Calculated properties

Mo on W's site beside O on Se's site in free-standing monolayer 2H-WSe2 by HSE06 => equilibrium charge state at midgap 0.00 e, only stable charge state 0.00 e